{"formula": "Tl2PtBr4Cl2", "sg": "C2/m, monoclinic", "xc": "r2SCAN+rVV10", "theoretical spin-orbit-corrected direct band-gap energy [eV]": 1.34}
{"formula": "intermetallic PdPtCuAl", "sg": "F-43m, cubic", "xc": "DFT-r2SCAN", "4d-projected local density of states at the Fermi level per eV per palladium atom": 0.31, "5d-projected local density of states at the Fermi level per eV per platinum atom": 0.32, "3d-projected local density of states at the Fermi level per eV per copper atom": 0.11, "3p-projected local density of states at the Fermi level per eV per aluminum atom": 0.39}
{"formula": "manganese tantalum oxide (MnTaO4)", "sg": "C2/m, monoclinic", "xc": "r2SCAN+U", "nearest-neighbour bond length d(Ta–O) [Å]": 1.83, "nearest-neighbour bond length d(Mn–O) [Å]": 1.84}
{"formula": "sodium zinc zirconium fluoride (NaZnZr2F11)", "sg": "C2/m, monoclinic", "xc": "r2SCAN + SOC", "SOC-induced valence-band spin splitting [meV]": 0.00, "linear-in-k valence-band spin-splitting parameter [eV Å]": 0.00, "CB spin splitting [meV]": 0.00, "conduction-band spin-splitting coefficient α [eV Å]": 0.00}
{"formula": "Au5In2Sb2", "sg": "P-3m1", "xc": "DFT-r2SCAN", "density of states at the Fermi level with spin-orbit coupling [per eV per atom]": 0.40}
{"formula": "MgNiRh2", "sg": "I-4m2", "xc": "DFT-r2SCAN", "principal EFG component Vzz at the Mg site [×10²¹ V/m²]": 0.33, "asymmetry parameter of the electric field gradient at Mg": 0.00, "absolute value of eQV_zz/h at the magnesium nucleus [MHz]": 1.61, "highest NQR transition frequency for Mg [MHz]": 0.482, "principal EFG component Vzz at the Ni site [×10²¹ V/m²]": 0.19, "asymmetry parameter of the electric field gradient at Ni": 0.00}
{"formula": "radium lanthanum bromide (RaLa2Br8)", "sg": "C2/m, monoclinic", "xc": "r2SCAN+rVV10 shifted to the HSE06 gap", "photon energy hν at the 1 per micron onset of direct absorption [eV]": 4.59, "theoretical excess of the optical onset over the energy gap [eV]": 0.04, "photon energy hν at the 10 per micron onset of direct absorption [eV]": 4.69, "direct contribution to the absorption coefficient at 589 nm [per μm]": 0.00, "ideal PCE at 0.5 μm absorber thickness (direct transitions only) [%]": 0.0}
{"formula": "Ag3ThI2Cl6", "sg": "C2/m, monoclinic", "xc": "r2SCAN+rVV10", "total spin magnetic moment with spin-orbit coupling [μB per formula unit]": 0.00}